| compound | space group | system | theory | remark | result |
|---|---|---|---|---|---|
| IrSi | P2₁/c | - | DFT (r2SCAN) | - | shortest interatomic distance 2.395 Å |
| Hf5Pd3 | P4/mmm | - | MACE-MPA-0 (machine-learned potential) | without LO-TO splitting | ω_max(Γ) 163 cm-1 |
| Be12Mo | I4/mmm | neutral Be vacancy (10-fold site), 52-atom cell, Mo-rich | DFT (r2SCAN) | - | formation energy 1.61 eV |
| Ag | Fm-3m | In substituting for Ag, 1 in 27 | DFT-PBEsol | doubtful | average DOS within approximately ±0.4 eV of the Fermi level 0.311 states/eV per atom |
| Ag4Al3GaS8 | C2 | - | rMS-RPBEl | doubtful: it includes the strain energy of another functional's geometry | E_mix (ref. AgGaS₂ and AgAlS₂, both I4̄2d) 0.790 meV per atom |
| PdSe(1 0 1) surface | P4₂/mmc | thickness t = 12.7 Å | r²SCAN+SOC | - | workfunction 5.36 eV |
| Zn₂SiO₄ | I4̄2d | Rh substitutional on Si, on 1 of 6 sublattice sites | r²SCAN-L | doubtful: it includes the strain energy of another functional's geometry | substitutional energy 8.66 eV |
| In2SeS | Imm2 | - | HSE06+D3(BJ) | - | calculated direct band gap 1.442 eV; directionally averaged hole effective mass (harmonic mean) 0.315 m_0 |
| Ge₆SnSi₃C₆ | Pm | - | DFT-PBEsol | doubtful: the gap is so narrow that the bands may be inverted | directionally averaged hole effective mass (harmonic mean) 0.490 m_0 |
| SnNi₂Sr₂Si₃ | Cm | - | DFT (r2SCAN) | - | V/N 19.7 A^3/atom |
| CaBa₂SeO₆ | Fm3̄m | - | hybrid DFT (HSE06) | - | calculated band gap 4.48 eV |
| SnAg₂Se₃(0 1 0) surface | Imm2 | thickness t = 12.6 Å | hybrid DFT (HSE06) | doubtful: it includes the strain energy of another functional's geometry | surface energy 0.15 J m-2 |